Calculated properties

r²SCAN predicts that P substituting for O in MgAl2O4 spinel in Fd-3m (1 in 32) has a lattice constant a of 8.156 Å, a mean distance from the doped site to its 4 nearest neighbours of 2.328 Å and a change in volume per atom of 2.669 %.
GGA-PBEsol predicts that the (100) surface of InAlS2 in C2 (15.0 Å film) has a mean distance to the nearest neighbour of 2.398 Å, a distance between the film's outermost nuclei of 14.43 Å and a shortest distance between two atoms of 2.244 Å.
r²SCAN gives the (10-10) surface of Ti3ZnN in P6_3/mmc (14.7-Å-thick slab) a surface energy of 2.14 J/m².
GGA-PBEsol predicts that RbMgAs in P4/nmm has a hole mass (harmonic mean over directions) of 0.592 m_e.
HSE gives the (010) surface of HfNbTi2C4 in Cm (7.8-Å-thick slab) (remark: doubtful: it includes the strain energy of another functional's geometry) a surface energy of 3.77 J/m².
r²SCAN predicts that IrRh2In3 in Cmmm has an energy of formation of -0.39 eV per atom.
DFT-LDA gives the (010) surface of NiPS in Pca2_1 (11.0-Å-thick slab) a computed band gap of 0.00 eV.
SOGGA gives LaCoSnN in P4/nmm a density of states within about 0.4 eV of the Fermi level of 0.752 states/eV per atom, a spin polarisation near the Fermi level of -28.50 % and a largest spin moment on one atom of 0.379 μB.